CrVF₆ (R3̄, No. 148), at 600 K; r2SCAN+U; phonon frequency below which 50% of the heat is carried for a grain size of 100 nm 98 cm-1; phonon frequency below which 90% of the heat is carried for a grain size of 100 nm 355 cm-1
ordered ZnSn₀.₅Si₀.₅N₂ (Pmn2₁, No. 31), at 300 K; r²SCAN; phonon frequency below which 50% of the heat is carried for a grain size of 100 nm 94 cm-1; phonon frequency below which 90% of the heat is carried for a grain size of 100 nm 162 cm-1
α-divanadium pentoxide (Pmmn, No. 59), at 600 K; r2SCAN+rVV10; phonon frequency below which 50% of the heat is carried for a grain size of 100 nm 114 cm-1; phonon frequency below which 90% of the heat is carried for a grain size of 100 nm 713 cm-1
BaScS₂F (P4/mmm, No. 123), at 300 K; r²SCAN; phonon frequency below which 50% of the heat is carried for a grain size of 100 nm 170 cm-1; phonon frequency below which 90% of the heat is carried for a grain size of 100 nm 294 cm-1